| Crystal | Theory | Remark | Result |
|---|---|---|---|
| single Cu adatom on Au-substituted Ta(110) (Au in 1/4 of the top layer) | r2SCAN+rVV10 | the added element's arrangement is assumed | d_min(adatom–Ta) at the lowest-energy adsorption site 2.54 Å; vertical adatom height in the most favourable adsorption site, referenced to the clean surface's outermost atom 1.69 Å; Bader charge at the lowest-energy site -0.32 e; adatom local spin magnetic moment, magnitude, by Hirshfeld analysis at the energetically most favorable site 0.00 μ_B |
| isolated O adatom on clean Ta-terminated θ-TaN(0001) | rev-vdW-DF2 | - | nearest-neighbor Ta distance at the saddle point of the minimum-barrier hop 2.00 Å; zTS − z_top(clean) for the lowest-barrier hop 1.30 Å; net atomic charge from Bader analysis at the saddle of the easiest hop -1.23 e; unsigned Hirshfeld spin moment of the adatom in the transition state for the easiest hop 0.00 μ_B |